Task: estimate the DFT-r2SCAN result for a (151) slab of Cr<sub>5</sub>B<sub>6</sub> in No. 65.
Answer: surface energy per unit area 2.76 J m⁻²

Q: What does r2SCAN+rVV10 give for AsN in P63mc?
A: The mass density is 4.37 g/cm³, the formation energy ΔE<sub>cp</sub> relative to the most competing phases is 603 meV atom⁻¹ and the E<sub>coh</sub> is 3.34 eV/atom.

Q: What does DFT-r2SCAN give for Ti<sub>3</sub>AlB<sub>4</sub>N<sub>2</sub> in No. 194?
A: The mean atomic volume is 8.7 Å³/atom.

Task: estimate the r2SCAN+rVV10 result for AcO in No. 160 (remark: the magnetic order is undecided).
Answer: maximum local magnetic moment 0.06 μB, saturation magnetization 0.02 T and absolute spin polarisation at the Fermi level 8 %

Task: estimate the derived from HSE06, and from the study of self-trapping (r2SCAN, with the carrier's self-interaction removed), with any spin-orbit correction result for KGaO<sub>2</sub> in No. 61.
Answer: calculated bandgap with any SOC correction, minus the depth of the hole polaron level 2.97 eV

Q: What does r2SCAN+rVV10 give for BiIn<sub>2</sub>O<sub>3</sub>F<sub>3</sub> in No. 18?
A: The formation energy from the elements is -2.22 eV/atom.

Q: What does DFT-r2SCAN give for a (021) slab of CaYSc<sub>4</sub>O<sub>8</sub> in No. 31?
A: The surface energy per unit area is 1.33 J m⁻².

Task: estimate the DFT-HSE06 result for MgAl2Si10O24 in P1.
Answer: calculated E<sub>g</sub>^dir 6.28 eV

Task: estimate the r2SCAN+rVV10 result for CsCd<sub>2</sub>F<sub>5</sub>·2H<sub>2</sub>O in No. 71.
Answer: formation energy from the elements -1.97 eV/atom

Task: estimate the DFT-r2SCAN result for BeGa19Nb4PO40 in P1.
Answer: mass density 5.47 g/cm³, formation energy ΔE<sub>cp</sub> relative to the most competing phases 64 meV atom⁻¹ and E<sub>coh</sub> 5.30 eV/atom

Q: What does DFT-HSE06 give for Sr<sub>2</sub>MgF<sub>6</sub> in No. 139?
A: The calculated band gap is 8.99 eV.

Q: What does DFT-r2SCAN give for W<sub>4</sub>Si<sub>8</sub>N<sub>16</sub>F in No. 194?
A: The formation energy from the elements is -1.12 eV/atom.

Q: What does r2SCAN+U give for interstitial H in La2AlMoO6 in P21/c?
A: The single-atom hydrogen binding energy in the host is -1.81 eV, the relaxation volume of one H interstitial is 1.5 Å³ and the Δμ<sub>tot</sub> of the cell upon incorporation of a single H atom is 1 μB.

Q: What does r2SCAN+rVV10 give for Cd6GeTe8 in Imm2?
A: The K<sub>0</sub> is 32 GPa.

Q: What does DFT-r2SCAN give for Sr<sub>2</sub>Sc<sub>5</sub>O<sub>9</sub> in No. 12?
A: The net magnetization is 0.00 μB/atom.

Task: estimate the DFT-r2SCAN result for a (321) slab of Ba<sub>6</sub>Zn<sub>6</sub>ZrS<sub>14</sub> in No. 140 (remark: perhaps lowered by a distortion).
Answer: surface energy per unit area 0.57 J m⁻²